Simulation summary

## fluorinated anatase TiO2(101), with 5.2 terminal F and 5.2 bridging F per nm², etch step *TiF2 + *O + HF(g) + H2O(g) → *TiF2-F + *O-H + H2O(g), where F is shared with Ti (HF splitting its H-F bond over TiF2 and O, with H2O as the proton's relay), 1.16 nm² cell
HSE06-D3(BJ)//r2SCAN+rVV10 results
remark: not checked against measurements
co-adsorption energy of both molecules before reaction (negative if bound): -0.67 eV
reaction energy (from the separated reactants to the separated products): 0.75 eV

## Ge(100)-2×1 with the dangling bond of every dimer atom saturated by one H, etch step (*Ge)2(*GeH)Ge(OH) + H2O(g) + NH3(g) → (*Ge)2Ge(OH)2 + *GeH2 + NH3(g) (H2O breaking the Ge-Ge dimer bond, with NH3 as the proton's relay), 1.28 nm² cell
r2SCAN+rVV10 results
remark: its k-points omit Γ, so the gap may be too wide; other bonds change too
highest occupied level of the slab (after the step, with any gaseous product gone, relative to vacuum): -4.79 eV
lowest unoccupied level of the slab (after the step, with any gaseous product gone, relative to vacuum): -3.33 eV